Computed values

Within r2SCAN+rVV10, the reaction RuCp2 → C10H9Ru* + H* (by C-H scission; RuCp2 = bis(cyclopentadienyl)ruthenium) on bare Ru(0001) (1.01 nm² cell) (remark: this method missed its lab check on barriers; a higher saddle may lie on the way) is found to have a transition-state energy (relative to the separated reactants) of -2.08 eV.
niobium vacancy defect in the amorphous phase of Ni60Nb40 (avg. over sites) was studied in r²SCAN (remark: not checked against measurements; a learned potential made the glass; only 2 sites gave a value; sites were chosen for an easy hop of the host's atom), where its barrier for a neighbouring Nb atom to hop in equals 0.80 eV.
H interstitial close to the Si(001)/Si4O5N2 interface (0.5 Å into Si from interface 2, 1 N bond(s) at q = +1, 1 Si bond(s) at q = -1) was studied in HSE06 (remark: one site in one model), where its net spin moment (charge state 0) equals 1 μB, its length of the H atom's shortest bond, to Si (charge state 0) equals 1.462 Å, its intrinsic atomic orbital (IAO) charge of the H atom (charge state 0) equals -0.15 e and its largest Hirshfeld spin of one atom, on Si (charge state 0) equals 0.37 μB.
The reaction BH* → B* + H* (decomposition of an adsorbed fragment; the group's H moves to a surface Ge atom that is bonded to its site) bridging neighbouring atoms of two dimers in one row (Ge and Ge) on otherwise clean germanium (001)-(2×1) surface (periodic surface cell, 2.56 nm²) was studied in r2SCAN+rVV10 (remark: this method missed its lab check on barriers; a higher saddle may lie on the way; other bonds change too; the surface rearranged as it relaxed), where its activation barrier equals 1.97 eV and its reverse barrier equals 1.16 eV.
The (111) extrinsic stacking fault in Pd (No. 225) was studied in PBEsol on r2SCAN geometries (remark: not checked against measurements), where its fault energy equals 163 mJ/m².
Within HSE06, hydrogen interstitial migration in zinc-blende GaAs (No. 216) (path: the lowest for long-range travel, charge +1) (remark: the same calculation in r2SCAN missed its lab check) is found to have a lowest principal value of the saddle's elastic dipole less the ground state's orientation average (positive if it expands the crystal) of -5.9 eV, a middle principal value of the saddle's elastic dipole less the ground state's orientation average (positive if it expands the crystal) of -1.5 eV and a highest principal value of the saddle's elastic dipole less the ground state's orientation average (positive if it expands the crystal) of -1.5 eV.
The N_{O} defect in HfO2 (No. 29) (substitutional site 4a, first coordination shell 3 × Hf and 1 × O, average site-to-neighbour distance 2.21 Å) was studied in HSE06 (remark: not checked against measurements), where its emission width at 300 K (electron capture at charge 0) equals 0.68 eV.
rupture of the Si–Ge linkage of Si(GeH3)(OH)2-GeH3 (a molecular model of SiGe) on attack by HF together with HCl in water (associative route in 1 M pre-associated etchant with 3 extra explicit solvent waters, an alternative to the lowest-lying route located) was studied in PBE0-D3(BJ)/SMD//B3LYP-D4 (remark: this method missed its lab check; ωB97M-V's barriers for Ge and SiGe are far above those from measured etch rates), where its Gibbs energy barrier at 25 °C (largest rise from the reactants or any minimum reached first) equals 84.5 kJ/mol.
Within rev-vdW-DF2//r2SCAN+rVV10, monolayer MoS2, after replacing 8.6 S per nm² by Cl (1.40 nm² cell) (remark: a rebuilt layer, which a real surface needn't reach) is found to have a shift of the vacuum level from the unmodified surface (against the potential deep in the slab) of -0.84 eV.
The reaction C5H7O2* + NH3 → Hacac + NH2* at a full inhibitor layer of acetylacetone (enol) (bound by Hacac → C5H7O2* + ½ H2; 2.7 per nm²) on clean Cu(111) (simulation cell cross-section 1.48 nm²) was studied in r2SCAN+rVV10 (remark: other bonds change too), where its H-O distance at the transition state (a bond that the reaction forms) equals 1.09 Å, its N-H distance at the transition state (a bond that the reaction breaks) equals 1.49 Å, its O-Cu distance at the transition state (a bond that the reaction breaks, shortest of 4) equals 2.07 Å, its O-Cu distance at the transition state (a bond that the reaction breaks, longest of 4) equals 3.92 Å, its lower bound on the transition state's imaginary frequency equals 355 cm-1 and its zero-point correction to the transition-state energy (relative to the separated reactants) equals 0.01 eV.
Within binary-encounter-Bethe (BEB) theory on Hartree-Fock orbitals with an ωB97M-V threshold, gaseous TaCl5(AsH3) (name: (arsine)pentachlorotantalum) (remark: not checked against measurements; Hartree-Fock's electronic state may differ from DFT's) is found to have an electron-impact ionization rate coefficient (Maxwellian electrons, kT = 2 eV) of 3.4e-16 m³/s, an electron-impact ionization rate coefficient (Maxwellian electrons, kT = 3 eV) of 3.6e-15 m³/s, an electron-impact ionization rate coefficient (Maxwellian electrons, kT = 5 eV) of 2.8e-14 m³/s and an electron-impact ionization rate coefficient (Maxwellian electrons, kT = 10 eV) of 1.6e-13 m³/s.
the RhCl(PF3)2 + SiH2Cl2 → Rh(SiHCl2)(PF3)2 + HCl silylation transition state in the gas phase (singlet channel, step 2 out of 2) was studied in ωB97X-D3(BJ), where its Rh-Cl distance (bond that the reaction breaks) equals 2.45 Å, its Rh-Cl Mayer bond order (bond that the reaction breaks) equals 0.57, its H-Si distance (bond that the reaction breaks) equals 3.48 Å, its H-Si Mayer bond order (bond that the reaction breaks) equals 0.00, its Rh-Si distance (bond that the reaction forms) equals 2.30 Å and its Rh-Si Mayer bond order (bond that the reaction forms) equals 0.97.
Within DD-PBE0 on HSE06 geometries, the O_{C}–V_{C} center in 4H-SiC (4H polytype, charge +1, spin 1/2, on the hexagonal site of C and the quasi-cubic site of C, about Cs symmetry, nucleus: Si with 2 C at 2.02 to 2.03 Å and 3 Si at 2.35 to 2.63 Å, 2.62 Å from the atom with the most spin) (remark: the isotropic part lacks core polarization) is found to have an isotropic ²⁹Si hyperfine coupling a of 79.2 MHz and an axial ²⁹Si hyperfine coupling b (A∥ = a + 2b) of -7.92 MHz.
Within PW6B95-D3(BJ)//ωB97X-D3(BJ), the metathesis reaction NbF5 + SiCl4 → NbClF4 + SiCl3F in the gas phase (remark: not checked against measurements) is found to have an activation enthalpy at 298 K (from separated reactants, singlet path) of 55.8 kJ/mol.
Trimethylindium adsorbed on a full inhibitor layer of (dimethylamino)trimethylsilane (bound by SiMe3(NMe2) → SiC5H14N* + ½ H2; 2.0 per nm²), less one molecule per cell, on bare Mo(110) (1.54 nm² cell) was studied in transition-state theory on r2SCAN+rVV10 (remark: not checked against measurements; with estimated vibrations), where its Arrhenius activation energy of molecular desorption (250 °C) equals 0.61 eV, its log10 of the prefactor of molecular desorption in s⁻¹ (250 °C) equals 16.3, its log10 of the rate constant of molecular desorption in s⁻¹ (150 °C) equals 9.0, its log10 of the rate constant of molecular desorption in s⁻¹ (250 °C) equals 10.4 and its log10 of the rate constant of molecular desorption in s⁻¹ (350 °C) equals 11.3.
The reaction Si2H6(g) → Si2H5* + H* (dissociative adsorption; Si2H5 goes to the Ge atom and H to the Si atom) at the two atoms of one dimer (bare Si and bare Ge) on clean silicon (001) surface with a 2×1 reconstruction (periodic surface cell, 2.36 nm²) was studied in rev-vdW-DF2//r2SCAN+rVV10 (remark: r2SCAN+rVV10 missed its lab check on barriers), where its activation barrier (from the adsorbed state) equals 0.42 eV, its transition-state energy (relative to the separated reactants) equals -0.23 eV, its reverse barrier equals 1.70 eV and its overall barrier (largest rise from any state to a later one) equals 0.42 eV.
The reaction Mo(C6H6)2 → Mo(C6H6)* + C6H6 at a full inhibitor layer of acetylacetone (enol) (bound by Hacac + OH* → C5H7O2* + H2O; 3.6 per nm²) on amorphous Al2O3 with 7.2 OH/nm² (simulation cell cross-section 1.11 nm²) was studied in HSE06-D3(BJ)//r2SCAN+rVV10 (remark: not checked against measurements; a structure isn't fully relaxed; one patch of a glass that a learned potential made; the slab has a lower form), where its reaction energy (from the separated reactants to the adsorbed products) equals 0.81 eV and its reaction energy (from the separated reactants to the separated products) equals 1.36 eV.
the gas-phase ion-pair formation e⁻ + SnF4(PMe3) → SnF4⁻ + PMe3⁺ + e⁻ was studied in B2GP-PLYP-D3(BJ)//ωB97X-D3(BJ) (remark: not checked against measurements), where its thermochemical threshold energy at 0 K equals 6.72 eV.
Within HSE06 on r2SCAN geometries, ZnO (P63mc) with Y on 6.25% of the Zn sites (2.6×10²¹ cm⁻³) (periodic array of neutral dopants, at the undoped r2SCAN lattice, no spin-orbit coupling) (remark: this method missed its lab check) is found to have a Fermi level above the valence band edge of 4.101 eV, a rise of the absorption edge of 1.826 eV, an optical effective mass of the electrons of 0.532 m_e and a unscreened plasma energy of 2.62 eV.
yttrium-doped AlN, rocksalt phase, doping level 8.33% of cation sites (fully relaxed Al44Y4N48 supercell, one special quasi-random structure) was studied in r2SCAN+rVV10 (remark: this method missed its lab check), where its energy relative to the wurtzite phase equals 367.6 meV per formula unit.
The 13 O atoms (those within 4 Å of the defect) at an O vacancy holding one H (charge -1; as H on metal; the missing O was bonded to 2 In, 1 Ga and 1 Zn; nearest metals In at 2.0 Å, In at 2.2 Å, Ga at 2.2 Å, Zn at 2.3 Å and Ga at 3.5 Å) in amorphous In-Ga-Zn oxide (In:Ga:Zn = 1:3:2) was studied in r²SCAN (remark: not checked against measurements; a learned potential made the glass; metals trap two of the electrons, and in HSE06 such forms are almost never as stable as charge +1; without the cell's charged background, about 0.2 eV higher per unit of positive charge), where its mean initial-state O 1s binding-energy shift (relative to the same atoms without the defect) equals 0.01 eV.
the reaction TaH3(Cp)* → TaH3* + (Cp)* on N-terminated ε-TaN(10-11) was studied in rev-vdW-DF2 (remark: this method puts whole depositions too far uphill), where its reaction energy (each species adsorbed separately) equals 0.84 eV.
Within RPBE//rev-vdW-DF2, the dissociation of adsorbed CH3C(O)CHCHCHCH into adsorbed CH2C(O)CHCHCHCH and H on Rh(111) (remark: not checked against measurements) is found to have a reaction energy (each species adsorbed separately) of -0.13 eV.
Within transition-state theory on rev-vdW-DF2//r2SCAN+rVV10 (no better than guessing on published processes), the initial uptake of dichlorobis(cyclopentadienyl)hafnium after the inhibitor aniline (100 Pa; a full layer wherever it stays) on bare W(110) versus amorphous SiO2 with 4.1 OH per nm² (precursor at 10 Pa) (remark: this method missed its lab check on sticking probabilities; first steps on ideal surfaces, not a film's selectivity; one patch of a glass that a learned potential made; the reference surface relaxed to a lower form; the slab has a lower form; this approach missed its lab check on selectivity; uptake on SiO2 may be too low; uptake on W(110) may be too high) is found to have a log10 of the uptake rate on W(110) over that on SiO2 (150 °C) of 2.6, a log10 of the uptake rate on W(110) over that on SiO2 (250 °C) of 2.4 and a log10 of the uptake rate on W(110) over that on SiO2 (350 °C) of 2.2.
H2O adsorbed on α-cristobalite SiO2(101) with 4.9 Cl per nm² (coverage 0.61 × 10¹⁴ cm⁻², molecular state) was studied in HSE06-D3//r2SCAN+rVV10 (remark: not checked against measurements), where its adsorption energy (negative if bound) equals -0.21 eV.
SnTa3S6 (No. 193) (r2SCAN-optimized geometry) was studied in r2SCAN + SOC + Boltzmann transport with a constant mean free path (remark: the same calculation in r2SCAN missed its lab check; so anisotropic that a polycrystal's value can lie far from the mean; numerically unsure, as it hardly conducts in one direction), where its apparent carrier density from the size of the mean Hall coefficient at 295 K equals 0.461 ×10²² cm⁻³.
The reaction Si-H + NH3 → Si-NH2 + H2 of one molecule with one Si-H bond in hydrogenated amorphous silicon nitride (a-SiN:H, 20 at.% H, Si44N62H26 supercell) (for a single 1.48 Å bond judged typical, the attacked silicon binding hydrogen at 1.48 Å and three nitrogen atoms at 1.73, 1.74 and 1.81 Å, the leaving hydrogen binding 1 Si) was studied in r2SCAN+rVV10 (remark: this method missed its lab check on reaction energies; the glass is a bond-switching model; includes a lasting rearrangement of the glass), where its reaction energy (from the free gas and the empty glass, with the by-product removed to the gas, negative if favourable) equals -0.39 eV.
Within binary-encounter-Bethe (BEB) theory on Hartree-Fock orbitals with an ωB97M-V threshold, gaseous FeOBr (name: bromooxoiron) (remark: not checked against measurements; its ionization threshold is unsure; Hartree-Fock's electronic state may differ from DFT's) is found to have an electron-impact ionization rate coefficient (Maxwellian electrons, kT = 2 eV) of 1.8e-16 m³/s, an electron-impact ionization rate coefficient (Maxwellian electrons, kT = 3 eV) of 1.6e-15 m³/s, an electron-impact ionization rate coefficient (Maxwellian electrons, kT = 5 eV) of 1.1e-14 m³/s and an electron-impact ionization rate coefficient (Maxwellian electrons, kT = 10 eV) of 5.6e-14 m³/s.
the aqueous oxidation of the Si-C bond of Si(OH)3-CH2SiH3 (a cluster model of SiC or SiCO) by H2SO5 (3 more explicit waters, c(etchant) = 1 mol/L, etchant preassembled, oxidation in multiple steps) was studied in ωB97M-V/SMD//B3LYP-D4 (remark: this method missed its lab check), where its electronic energy of the reactant complex relative to the separated reactants equals -48.6 kJ/mol, its electronic energy of the first transition state relative to the separated reactants (Si-O forms and 2 H transfers) equals 12.6 kJ/mol, its electronic energy of the intermediate relative to the separated reactants (adduct) equals -0.4 kJ/mol and its electronic energy of the product complex relative to the separated reactants equals -370.8 kJ/mol.
Within PBEsol at r2SCAN's lattice, the V_{Mg}–H_{i} center in rock-salt MgO (charge -1, C4v symmetry, local vibrational mode: the highest of 2, mainly a stretch of O-H) is found to have a harmonic wavenumber of 3301 cm-1.
Within r2SCAN+rVV10, the short-circuited Mo(110)/Pca2_1-Hf0.5Zr0.5O2(001)/Mo(110) heterostructure (8 cation layers thick, ordered alloy, bcc Mo strained to match the film, abrupt single-domain model, polarization referenced to cubic fluorite, 1/6 O added per outermost cation at the top interface) (remark: not checked against measurements; such voltages were far off in lab checks, mostly with the wrong sign) is found to have a built-in voltage (top electron barrier minus bottom, at zero displacement field) of -0.09 V.
phi-AgIn2 (single-crystalline, specularity parameter p = 0, average over crystal orientations) was studied in r2SCAN + SOC + a Boltzmann size-effect model (remark: not checked against measurements; its bulk resistivity comes from a calculation that missed its lab check), where its square-wire resistivity at 295 K (5 nm wide) equals 32.8 μΩ cm, its square-wire resistivity at 295 K (10 nm wide) equals 23.0 μΩ cm, its square-wire resistivity at 295 K (20 nm wide) equals 18.1 μΩ cm and its square-wire resistivity at 295 K (50 nm wide) equals 15.3 μΩ cm.